First-principles data

When V on Pb's site in K2Pb(SO4)2 (space group R-3m) is calculated with r2SCAN with HSE06 band edges (remark: further charges may be stable), the classical electron capture barrier for charge state +1 is 0.50 eV. When a cadmium self-interstitial in CdCN2 (space group R-3m, rhombohedral) is calculated with r2SCAN with HSE06 band edges (remark: further charges may be stable), the classical electron capture barrier for charge state +2 is 0.21 eV. We ran r2SCAN+rVV10 with HSE06 band edges on interstitial O in ZrMo2O8 (space group C2/m) and found that its classical electron capture barrier for charge state +1 is 0.28 eV. We ran r2SCAN+rVV10 with HSE06 band edges on a substitutional carbon impurity at the antimony site in hexagonal antiperovskite Ba3SbN (space group P63/mmc, hexagonal) and found that its classical hole capture barrier (q = -1) is 0.29 eV and its PL peak position for radiative hole capture by the -1 charge state is 0.63 eV. We ran r2SCAN with HSE06 band edges on a substitutional chlorine impurity at the oxygen site in Nb2O5 (space group P1, triclinic) (Wyckoff position 1a (0.62, 0.4, 0.85)) (remark: further charges may be stable) and found that its classical hole capture barrier (q = 0) is 2.14 eV. When a substitutional cobalt impurity at the gallium site in GaIn3O6 (space group Ia-3, cubic) is calculated with r2SCAN with HSE06 band edges, the classical electron capture barrier for charge state +1 is 0.31 eV and the emission peak energy for radiative electron capture in charge state +1 is 0.83 eV. We ran r2SCAN with HSE06 band edges on a substitutional niobium impurity at the hafnium site in Hf2Na5F13 (space group C2/m, monoclinic) and found that its classical hole capture barrier (q = 0) is 2.34 eV. When a vanadium self-interstitial in V2O11Se2 (space group C2/c, monoclinic) is calculated with r2SCAN with HSE06 band edges, the classical hole capture barrier (q = +2) is 0.09 eV. When a substitutional zirconium impurity at the barium site in tetragonal TiBaO3 is calculated with DD-RSH-CAM (remark: further charges may be stable; By its imaginary polar vibration the perfect crystal would distort at 0 K, and these numbers are for the undistorted form), the classical hole capture barrier (q = +1) is 1.09 eV. We ran r2SCAN+rVV10 with HSE06 band edges on Rb on Li's site in Rb5LiO2Te (space group P4/mmm) and found that its classical electron capture barrier for charge state +1 is 0.33 eV.